When a (011)-oriented surface of AlSbO₄ (P2₁2₁2, No. 18) is calculated with r2SCAN+rVV10, the surface energy is 1.64 J m-2.